[r²SCAN-D4//ωB97X-D3(BJ)] the gas-phase dissociative electron attachment e⁻ + (SiMeCl2)2 → SiMeCl2⁻ + SiMeCl2, parent molecule: 1,1,2,2-tetrachloro-1,2-dimethyldisilane (remark: not checked against measurements): reaction threshold energy from thermochemistry at 0 K = 1.12 eV
[CCSD(T)//ωB97X-D3(BJ)] gas-phase dissociative electron attachment e⁻ + Cu(CNMe) → Cu + CNMe⁻ (as loosely held pieces), CNMe: methyl isocyanide (remark: not checked against measurements): reaction threshold energy from thermochemistry at 0 K = 1.00 eV
[r²SCAN-D4//ωB97X-D3(BJ)] electron-induced loss of a singly charged bromine cation from gas-phase ScOBr leaving neutral ScO and 2 free electrons (remark: not checked against measurements): reaction threshold energy from thermochemistry at 0 K = 16.07 eV
[r²SCAN-D4//ωB97X-D3(BJ)] dissociative electron ionisation of isolated SiCl3(OCH2CF3) (products: SiCl3, rearranged OCH2CF3⁺, 2 e⁻) (remark: not checked against measurements): reaction threshold energy from thermochemistry at 0 K = 12.61 eV
[B2GP-PLYP-D3(BJ)//ωB97X-D3(BJ)] the gas-phase dissociative ionization e⁻ + AlMe2(SH) → AlMe(SH)⁺ + CH3 + 2 e⁻ (remark: not checked against measurements): reaction threshold energy from thermochemistry at 0 K = 10.08 eV
[CCSD(T)//ωB97X-D3(BJ)] electron-induced loss of a singly charged chlorine cation from gas-phase CClI leaving neutral CI and 2 free electrons: reaction threshold energy from thermochemistry at 0 K = 16.23 eV
[r²SCAN-D4//ωB97X-D3(BJ)] the gas-phase dissociative electron attachment e⁻ + GaMe2(CH2Ph) → GaMe(CH2Ph)⁻ + CH3 (remark: not checked against measurements): reaction threshold energy from thermochemistry at 0 K = 1.60 eV
[B2GP-PLYP-D3(BJ)//ωB97X-D3(BJ)] gas-phase dissociative electron attachment e⁻ + Si(OH)(OtBu)2 → Si(OtBu)2 + OH⁻ (remark: not checked against measurements): reaction threshold energy from thermochemistry at 0 K = 1.71 eV